DFT results

When CuPt-ordered GaInSb2 [R3m, No. 160] (at a pressure of 4 GPa) is calculated with PBEsol, the unit-cell parameter a is 4.357 Å, the c is 21.45 Å, the ρ_calc is 6.048 g/cc, the average nearest-neighbor distance is 2.632 Å, the shortest bond length from Sb to its first coordination sphere is 2.587 Å and the longest Sb–neighbour distance in the first coordination sphere is 2.749 Å.